r2SCAN run on a-InGaZnO (In:Ga:Zn = 3:2:1), In atom (bonded to 5 O; to 6 O without the defect; 2.89 Å from the defect) at interstitial H (charge -1; as a hydroxyl; nearest metals Ga at 2.5 Å, Ga at 2.6 Å, Ga at 2.6 Å, In at 2.8 Å and In at 2.8 Å) (remark: such values missed their lab check, which had only other elements; a learned potential made the glass; it may ionize in a larger cell; metals trap two of the electrons, and in HSE06 such forms are almost never as stable as charge +1; includes a lasting rearrangement of the glass) finished: quadrupole coupling C_Q of ¹¹⁵In = 174 MHz, field-gradient asymmetry η = 0.69
LAK on r2SCAN geometries run on amorphous ternary oxide containing indium and gallium in a mole ratio of 2 to 1, In atom (bonded to 6 O at 2.17 to 2.45 Å), quenched, defect-free, sample ID 7 (remark: such values missed their lab check, which had only other elements; a learned potential made the glass; the sign means little, as η is near 1) finished: quadrupole coupling C_Q of ¹¹⁵In = 195 MHz